Simulation summary

1. hexagonal SiC (4H, P6₃mc) with 3.0×10²¹ Sn atoms/cm³ occupying 6.25% of the C positions, periodic supercell, dopant charge state q = 0, h site next to 4 Si, undoped r2SCAN cell parameters, site point group 3m, SOC not included: HSE06 on r2SCAN geometries (remark: not checked against measurements; another form is close in energy, and other methods may prefer it; the doped cell is a semimetal) calculated mean energy of the fourth-lowest impurity band in the gap (above the valence band edge) 2.96 eV, calculated bottom of the fourth-lowest impurity band in the gap (above the valence band edge) 2.63 eV, calculated top of the fourth-lowest impurity band in the gap (above the valence band edge) 3.47 eV, filling of the fourth-lowest impurity band in the gap 11 %, share on Sn of the fourth-lowest impurity band in the gap 36 %, share on Sn's neighbors of the fourth-lowest impurity band in the gap 24 %
2. amorphous InGaZnO4 of low density (5.53 g/cm³), O atom (bonded to 2 In, 1 Ga and 1 Zn; 3.73 Å from the defect) (the higher in coupling of 2 such) at interstitial H (charge +1; as a hydroxyl; nearest metals Zn at 2.3 Å, Zn at 2.4 Å, In at 2.5 Å, Ga at 2.7 Å and Ga at 3.4 Å): r²SCAN (remark: such values missed their lab check; a learned potential made the glass) quadrupole coupling C_Q of ¹⁷O 3.82 MHz, field-gradient asymmetry η 0.46
3. bulk SiGe (F-43m) in which Ga substitutes for 6.25% of the Si (N_Ga = 1.5×10²¹ cm⁻³), ordered alloy phase, periodic dopants in the neutral charge state, undoped r2SCAN lattice vectors, spin-orbit effects omitted: LAK on r2SCAN geometries (remark: not checked against measurements) dopant scattering potential for holes (rms matrix element times cell volume, between states 0.80 Å⁻¹ apart and 0.36 eV from the band edge) 100 eV Å³
4. Al–Gd co-doped polar o-phase Hf0.5Zr0.5O2 (Pca2_1) with Al on 6.25% and Gd on 6.25% of cation sites, compensated by vacancies on 3.12% of O sites, at zero stress, single quasirandom Hf14Zr14Al2Gd2O62 supercell without domain walls, tensor axes: 1 long axis, 3 along P (P = 0 in fluorite): LDA (remark: not checked against measurements; uncertain, as one strain is very soft; functionals disagree widely) piezoelectric constant d33 -16.5 pm/V
5. freestanding (100)-oriented monoclinic Hf0.5Zr0.5O2 (P21/c) thin film with a thickness of 5 cation layers, alternating Hf and Zr planes, bare surfaces: r2SCAN+rVV10 (remark: not checked against measurements; rough) energy of a triplet state above the singlet 4.4 eV
6. the reaction Al(CH3)2* + RuCl2(CO)3* → Al(CH3)2Cl* + RuCl(CO)3* on Ru(0001): harmonic transition-state theory on r2SCAN+rVV10//rev-vdW-DF2 (remark: the same calculation in rev-vdW-DF2 missed its lab check on barriers; only an estimate, as no saddle converged) log10 of the forward rate constant in s⁻¹ (200 °C, per site at unit coverages) 10.8, log10 of the forward rate constant in s⁻¹ (300 °C, per site at unit coverages) 10.9, log10 of the forward rate constant in s⁻¹ (400 °C, per site at unit coverages) 11.0, log10 of the backward rate constant in s⁻¹ (300 °C, per site at unit coverages) 7.5
7. a-In–Ga–Zn–O with cation ratio In:Ga:Zn = 2:1:3, In atom (with a share of the trapped electrons; neighbours O at 2.07, 2.19, 2.24 and 2.34 Å; nearest metal In at 2.98 Å; 3.42 Å from the defect) at an O vacancy holding one H (charge -1; as H on metal; the missing O was bonded to 2 In and 1 Zn; nearest metals Zn at 1.8 Å, In at 2.1 Å, In at 2.3 Å, In at 3.3 Å and In at 3.4 Å): r²SCAN (remark: such values missed their lab check, which had only other elements; a learned potential made the glass; metals trap two of the electrons, and in HSE06 such forms are almost never as stable as charge +1; includes a lasting rearrangement of the glass; the sign means little, as η is near 1) quadrupole coupling C_Q of ¹¹⁵In -220 MHz, field-gradient asymmetry η 0.88
8. near-interface N dangling bond back-bonded to three Ga for SiO2 on polar Al0.25Ga0.75N faces, 0.9 Å into the Al0.25Ga0.75N from interface 2, the N face, (000-1), of Al0.25Ga0.75N against SiO2, total charge 0, reaction: N• + H2 → N-H + H: r2SCAN+rVV10 (remark: one path at one site in one model; not checked against measurements) reaction energy (final less initial state) -0.34 eV
9. sapphire (Al2O3), Co at an interstitial site, overall spin moment 0 μB when the defect charge is +3, 1 μB when it is +2, metastable arrangement when it is +2: r²SCAN (remark: this method missed its lab check) transition level above valence band (+3/+2) 1.76 eV, transition level below conduction band (+3/+2) 5.39 eV
10. rutile GeO2, F on the O site, net charge +1 e: PBEsol on-site force constant of F (softest direction) 4.6 eV/Å², on-site force constant of F (intermediate direction) 8.0 eV/Å², on-site force constant of F (stiffest direction) 13.0 eV/Å²
11. single Mo adatom on θ-TaN(0001), with a full layer of NH in the places of the next N, adsorption only, no surface reaction: RPBE (remark: the same calculation in r2SCAN+rVV10 missed its lab check; rests on an intact structure that is metastable against reacting with the surface; an idealized termination) binding energy against the free atom (positive if bound) 2.13 eV
12. reaction Al(C2H5)3* → Al(C2H5)2* + C2H5* on Al/Ni-terminated NiAl(110) precovered with 3.0 (Cp) per nm², slab area 1.64 × 10⁻¹⁴ cm² per cell: RPBE//rev-vdW-DF2 (remark: it binds differently on the clean surface; the clean surface's cell may differ in width) energy of the transition state less that on the clean surface, both relative to the gas 2.03 eV
13. adlayer of cod on Al/Ir-terminated IrAl(110), 1.02 nm² cell, cod: 1,5-cyclooctadiene: RPBE//rev-vdW-DF2 (remark: not checked against measurements) mean adsorption energy per adsorbate (negative if bound) (1.0 per nm²) -0.12 eV, mean adsorption energy per adsorbate (negative if bound) (2.0 per nm²) -0.11 eV, mean adsorption energy per adsorbate (negative if bound) (2.9 per nm²) 0.33 eV
14. interface between two C49 ZrSi2(001) slabs with 7.3 interfacial Cl atoms per nm², stacking from bottom to top, close-packed rows parallel: LAK + Landauer transport (remark: the same calculation in r2SCAN missed its lab check on sharp joins of pure metals; an idealized interface; may not be converged; a lower structure may exist) specific resistance 17.0 fΩ m², mean electron reflection probability 86.3 %, Landauer conductance per area 0.05078 ×10¹⁵ S/m²
15. Al in place of one Si atom in the top plane of the Ru/Si-terminated CsCl-type RuSi(110) surface: r2SCAN+rVV10 on rescaled rev-vdW-DF2 geometries (remark: the same calculation in rev-vdW-DF2 missed its lab check on pure metals) substitution energy (Al taken from solid Al, Si returned to solid Si) -0.34 eV, segregation energy (from the like site 4.2 Å deep, negative if this site is favored) 0.25 eV
16. amorphous In-Ga-Zn oxide (In:Ga:Zn = 3:1:2), O atom (bonded to 2 Ga and 1 Zn at 1.82 to 2.00 Å), defect-free, quenched sample 2: r²SCAN (remark: such values missed their lab check; a learned potential made the glass) quadrupole coupling C_Q of ¹⁷O 5.50 MHz, field-gradient asymmetry η 0.16
17. substitutional Gd_Hf defect at the (010) 180° domain wall of Pca2_1 Hf0.5Zr0.5O2, X_2^- mode changes sign across the DW, polar layers unshifted (locally Pbca), [001] layered cation ordering, q = -1, site (0, 0, 0) in the nonpolar reference cell, 1 defect/53 Å² of DW, DW motion by O shifts across the cation plane: LDA on r2SCAN+rVV10 geometries (remark: not checked against measurements) barrier for the same area of wall without the defect 0.766 eV
18. one S atom filling a single Co vacancy 3.8 Å beneath the Si-terminated (111) facet of CoSi2: RPBE on rescaled rev-vdW-DF2 geometries (remark: the same calculation in rev-vdW-DF2 missed its lab check on pure metals; the thin clean slab is slightly more stable with its upper planes slid) substitution energy (S taken from gaseous H2S minus H2, Co returned to ferromagnetic solid Co) 2.39 eV
19. an isolated pair of neutral Kr and Pb atoms, lowest electronic state found, relative to the separate atoms: scalar-relativistic ωB97M-V (remark: not checked against measurements; lacks spin-orbit coupling, which matters here) interaction energy (1.8 Å apart) 13.55 eV, interaction energy (2 Å apart) 6.651 eV, interaction energy (2.2 Å apart) 3.193 eV, interaction energy (2.4 Å apart) 1.460 eV, interaction energy (2.6 Å apart) 0.605 eV, interaction energy (2.8 Å apart) 0.198 eV
20. tetragonal (P42/nmc) ZrO2 doped with Ge on 6.25% of the cation sites, plus uncompensated vacancies on 1.56% of the O sites, relaxed lattice parameters and positions (zero stress), one Zr30Ge2O63 SQS, no configurational averaging: r²SCAN (remark: the same calculation in r2SCAN+rVV10 missed its lab check) mean static permittivity (at fixed strain) 41.9, lowest principal static permittivity (at fixed strain) 19.8, middle principal static permittivity (at fixed strain) 49.6, highest principal static permittivity (at fixed strain) 56.3
21. chlorine substituting for oxygen in amorphous indium gallium zinc oxide (In:Ga:Zn = 1:2:1): DD-PBE0 (remark: a learned potential made the glass; not checked against measurements; some of its traps are shallow in r2SCAN, and may ionise in a larger cell) standard deviation over sites of the transition level (+1/-1) 0.36 eV
22. amorphous indium zinc oxide with an atomic In:Zn ratio of 5:1, O atom (bonded to 2 In and 1 Zn; 2.75 Å from the defect) at an O vacancy (charge 0; the missing O was bonded to 1 In and 2 Zn; nearest metals In at 1.7 Å, Zn at 1.7 Å, Zn at 2.6 Å, In at 3.5 Å and In at 3.6 Å): r²SCAN (remark: such values missed their lab check; a learned potential made the glass) quadrupole coupling C_Q of ¹⁷O 5.04 MHz, field-gradient asymmetry η 0.58
23. fragmentation [ClO]⁺ → [O]⁺ + Cl (gas phase): ωB97M-V//ωB97X-D3(BJ) (remark: not checked against measurements; unsure, as CCSD(T) disagrees) dissociation energy at 0 K 5.75 eV
24. Si3H8 on Si-terminated Mo3Si(110): rev-vdW-DF2 zero-point energy change on adsorption 0 eV, net Bader charge on the adsorbate -0.48 e, work function change on adsorption (one adsorbate per 1.35 nm²) -0.01 eV, highest harmonic wavenumber of the adsorbate 2120 cm-1
25. Ni12Y2As7 [#174], after r2SCAN structural relaxation: r²SCAN mean Fermi velocity 2.21 ×10⁵ m/s
26. the reaction C2H6* → 2 CH3* on Si-terminated TiSi(210) (axes b < c < a): RPBE//rev-vdW-DF2 (remark: the reactant is unbound in this method, so this means little) activation barrier from the adsorbed reactant 2.85 eV
27. single C-for-Si substitution in the terminating Si plane of NbSi2(10-12), C does not stay on-site when relaxed: r2SCAN+rVV10 on rescaled rev-vdW-DF2 geometries (remark: the same calculation in rev-vdW-DF2 missed its lab check on pure metals) substitution energy (C taken from gaseous CH4 minus 2 H2, Si returned to solid Si) 3.19 eV, segregation energy (from the like site 4.1 Å deep, negative if this site is favored) -1.36 eV
28. sinoite (Si2N2O), Fe on the Si site, charge -2, spin 2, about C1 symmetry, nucleus: N with 2 Si at 1.64 Å and 1 Fe at 1.98 Å, 1.98 Å from the atom with the most spin, mean of 2 alike: PBEsol on HSE06 geometries isotropic ¹⁴N hyperfine coupling a 2.98 MHz, axial ¹⁴N hyperfine coupling b (A∥ = a + 2b) 0.61 MHz, quadrupole coupling eQVzz/h of ¹⁴N 0.99 MHz, net spin on the atom (in its Voronoi cell) 0.095 electrons
29. Al3Ga2Ba3 [#194], after r2SCAN structural relaxation: r²SCAN mean Fermi velocity 4.36 ×10⁵ m/s
30. 4-layer stack of InSe in AbbA BaaB AbbA BaaB stacking, site letters run upward through the stack, cations lowercase and anions uppercase: optB86b-vdW (remark: not checked against measurements) valence band maximum relative to the vacuum above -5.638 eV, conduction band minimum relative to the vacuum above -4.929 eV
31. amorphous SiO2 with 4.1 OH/nm², HfI4 adsorbed on a full inhibitor layer of butylphosphonic acid (bound by BuPO3H2 + OH* → PC4H10O3* + H2O; 3.4 per nm²), less one molecule per cell,, 1.45 nm² of surface per supercell: ωB97M-V//r2SCAN+rVV10 (remark: not checked against measurements; one patch of a glass that a learned potential made; the slab has a lower form) molecular adsorption energy (negative if bound) -2.63 eV
32. Mo(110) surface carrying 3.6 adsorbed chlorine atoms per nm², with no termination before adsorption, reaction 1/2 Cl2(g) → Cl(surface), periodic surface cell, 0.84 nm² in area: RPBE//r2SCAN+rVV10 (remark: r2SCAN+rVV10 missed its lab check) mean reaction energy (from zero up to this coverage) -2.56 eV, mean reaction energy (from 1.2 per nm² up to this coverage) -2.56 eV